| Formula | Case | Method | Remark | Size of the quadrupole coupling C_Q of ²H (mean over 32 sites) [MHz] | Size of the quadrupole coupling C_Q of ²H (lowest of 32 sites) [MHz] | Size of the quadrupole coupling C_Q of ²H (highest of 32 sites) [MHz] | Scatter (1σ) of the size of the quadrupole coupling C_Q of ²H (over 32 sites) [MHz] | Size of the quadrupole coupling C_Q of ²H (mean over the 5 sites where its O is bonded to 1 Ga and 2 Zn) [MHz] | Size of the quadrupole coupling C_Q of ²H (mean over the 4 sites where its O is bonded to 2 In) [MHz] |
|---|---|---|---|---|---|---|---|---|---|
| amorphous InGaZnO4 of low density (5.53 g/cm³) | hydroxyl's H at interstitial H (charge +1) | r²SCAN | such values missed their lab check, which had only other elements; a learned potential made the glass; some sites aren't minima in HSE06; some sites include a lasting rearrangement of the glass | 0.253 | 0.126 | 0.309 | 0.046 | 0.265 | 0.256 |